Calculated properties

At the r²SCAN+rVV10 level, In₂SnSe (indium tin selenide) [I4̄2d] shows a states at Fermi level with spin-orbit coupling of 0.00 per eV per atom.
At the r²SCAN+rVV10 level, Fr₂AgBr₄ (francium silver bromide) [I4/mmm] shows an absorption of a small sphere in water (400 to 700 nm) of 6.1 μm²/μm³ and an absorption of a small sphere in water (700 to 1350 nm) of 19 μm²/μm³.
At the r2SCAN meta-GGA level, Zr3Mn2Ga [P4/mmm] shows a states at the Fermi level of 0.58 per eV per atom.
At the r2SCAN meta-GGA level, intermetallic Y₂MgFe₂ [P4/mbm] shows a nearest neighbours (Fe–Fe) of 2.36 Å, a nearest neighbours (Y–Fe) of 2.95 Å and a nearest neighbours (Mg–Fe) of 2.99 Å.
At the r2SCAN meta-GGA level, intermetallic Sc₅Pt₂ [Ibam] shows a unscreened plasma energy of free electrons of 1.96 eV, a least unscreened plasma energy over polarisations of 1.69 eV, a lowest plasmon of 12.47 eV, a sunlight absorbed by an opaque piece of 51 %, a daylight through a 10 nm film of 34 % and a width of hyperbolic range of 0.00 eV.
According to r2SCAN meta-GGA, Li2Mg3Cl8 [C2/m] has a nearest neighbours (Li–Cl) of 2.38 Å and a nearest neighbours (Mg–Cl) of 2.45 Å.
At the r2SCAN meta-GGA level, HoAsSe [Pnma] shows a field gradient Vzz (As) of -32.0 ×10²¹ V/m², a field gradient's asymmetry (As) of 0.19, a quadrupole coupling size (As) of 240 MHz, a highest NQR line (As) of 121 MHz, a field gradient Vzz (Se) of -4.03 ×10²¹ V/m² and a field gradient's asymmetry (Se) of 0.28.
At the r²SCAN+rVV10 shifted to the HSE06 gap level, C₂H₆N₂O [P2₁/c] shows a refractive index at long wavelengths of 1.61, an electronic permittivity of 2.60, a refractive index at 589 nm of 1.63, a birefringence at long wavelengths of 0.149, a birefringence at 589 nm of 0.156 and a Abbe number of 54.
According to r2SCAN meta-GGA, ZrRuRhGa [F-43m] has a bulk modulus of 206 GPa.
At the r²SCAN+rVV10 level, Ba2CuAgSb2 [P-6m2] shows a distance to the next valence band of 0.00 eV.
According to r2SCAN meta-GGA, BaPd₃AsP [Cmcm] has a formation energy of -0.73 eV per atom.
At the r2SCAN meta-GGA level, intermetallic Y₁₁Mg₉Zn₄ [Cmmm] shows a states at the Fermi level of 0.82 per eV per atom.
According to r2SCAN meta-GGA, SrMgAu₂Si (strontium magnesium gold silicide) [I4̄m2] (remark: metallic, and in good metals electrons carry most of the heat) has a bulk over shear modulus of 3.15, a longitudinal sound speed of 3.60 km/s, a transverse sound speed of 1.70 km/s, a mean sound speed of 1.92 km/s, a Debye temperature of 205 K and a minimum lattice thermal conductivity of 0.50 W/(m K).
At the r2SCAN meta-GGA level, intermetallic Ag₄AuIn [Cmmm] shows a nearest neighbours (Ag–Ag) of 2.90 Å and a nearest neighbours (Au–In) of 2.91 Å.
According to r2SCAN meta-GGA, Ti₄AsPN₂ [P6̄m2] has a mean Bader basin volume (Ti) of 8.9 Å³, a mean Bader basin volume (As) of 20.8 Å³, a mean Bader basin volume (P) of 19.4 Å³ and a mean Bader basin volume (N) of 12.1 Å³.
According to r2SCAN meta-GGA, intermetallic Ba₄CuAu₃ [Pmm2] has a resistivity times mean free path along worst axis of 35.5 ×10⁻¹⁶ Ω m².
According to r2SCAN meta-GGA, sodium bifluoride [Pnnm] has a field gradient Vzz (Na) of -0.184 ×10²¹ V/m², a field gradient's asymmetry (Na) of 0.95, a quadrupole coupling size (Na) of 0.462 MHz, a highest NQR line (Na) of 0.263 MHz, a field gradient Vzz (H) of 0.81 ×10²¹ V/m² and a field gradient's asymmetry (H) of 0.06.
At the r²SCAN+U level, GaVO3 [P21/m] shows a volume of 11.4 Å³ per atom.
At the r2SCAN meta-GGA level, intermetallic CaY [P3̄m1] shows a colour CIELAB (L*) of 80, a colour CIELAB (a*) of 0.00, a colour CIELAB (b*) of -1 and a colour CIELAB (C*) of 1.
At the r2SCAN meta-GGA level, Tutton salt Cs₂Zn(SO₄)₂·6H₂O shows a bulk over shear modulus of 2.87, a longitudinal sound speed of 3.71 km/s, a transverse sound speed of 1.81 km/s, a mean sound speed of 2.03 km/s, a Debye temperature of 267 K and a minimum lattice thermal conductivity of 0.79 W/(m K).
At the r²SCAN+U level, cobalt niobate [C2/m] shows an electron density of states mass of 2.4 m_e, an effective density of conduction states at 300 K of 9.4e+19 per cm³, a distance to the next conduction band of its spin of 0.23 eV, a hole mass of 19 m_e, a hole density of states mass of 14 m_e and an effective density of valence states at 300 K of 1.2e+21 per cm³.
At the r2SCAN meta-GGA level, Ba₂Pd₃PtAs₄ (barium palladium platinum arsenide) [P4̄m2] shows an electrons per atom (filled shells, As 4s) of 1.7, a band centre from the Fermi level (filled shells, As 4s) of -11.13 eV, an electrons per atom (filled shells, As 4p) of 3.8 and a band centre from the Fermi level (filled shells, As 4p) of -3.46 eV.
At the r²SCAN+rVV10 level, Nb₂SiTe₄ [P2₁/c] shows a mean Bader basin volume (Nb) of 14.8 Å³, a mean Bader basin volume (Si) of 16.1 Å³ and a mean Bader basin volume (Te) of 33.8 Å³.
According to r2SCAN meta-GGA, FeNi6Sb [P4/mmm] has a volume of 11.8 Å³ per atom.